{"compound": "TaMo5N6", "space_group": "Cm", "method": "PET-OMat-S (machine-learned potential)", "bulk modulus [GPa]": 351}
{"compound": "ZrPtSi", "space_group": "F-43m", "system": "on the lattice of TiPtSi", "method": "optB88-vdW", "bulk modulus [GPa]": 254}
{"compound": "PdCoB2", "space_group": "P21/m", "method": "PET-OMat-S (machine-learned potential)", "bulk modulus [GPa]": 230}
{"compound": "Mg4SnO5", "space_group": "R-3m", "method": "MACE-MPA-0 (machine-learned potential)", "bulk modulus [GPa]": 137}
{"compound": "Ba8As4OH2", "space_group": "I4/mmm", "method": "PBEsol", "bulk modulus [GPa]": 40}
{"compound": "D022 MoAl3", "method": "MACE-MPA-0 (machine-learned potential)", "bulk modulus [GPa]": 152}
{"compound": "cubic perovskite GeTiO3", "method": "PBEsol", "bulk modulus [GPa]": 198}
{"compound": "Ga4TeSe2S", "space_group": "P3m1", "method": "PET-MAD-S 1.6+D3(BJ) (machine-learned potential)", "bulk modulus [GPa]": 32}
{"compound": "ScInO3", "space_group": "C2/m", "method": "SevenNet-0 (machine-learned potential)", "bulk modulus [GPa]": 133}
{"compound": "ScCoPd", "space_group": "Imma", "method": "MACE-MPA-0 (machine-learned potential)", "bulk modulus [GPa]": 115}
{"compound": "Mg3Si2GeSb6", "space_group": "P31m", "method": "MACE-MPA-0 (machine-learned potential)", "bulk modulus [GPa]": 37}
{"compound": "HfRuTiN3", "space_group": "Imm2", "method": "SevenNet-0 (machine-learned potential)", "bulk modulus [GPa]": 232}
{"compound": "Mg3NiSi2O8", "space_group": "Pmc21", "method": "rigid-ion Morse (force field)", "bulk modulus [GPa]": 126}
{"compound": "FePt2Ni2", "space_group": "Imm2", "method": "PET-OMat-S (machine-learned potential)", "bulk modulus [GPa]": 182}
{"compound": "SrPdO2", "space_group": "P4/mmm", "system": "in the BaPdO2 lattice", "method": "MACE-MPA-0 (machine-learned potential)", "bulk modulus [GPa]": 55}
{"compound": "VTaC2", "space_group": "P4/mmm", "method": "PBE", "bulk modulus [GPa]": 308}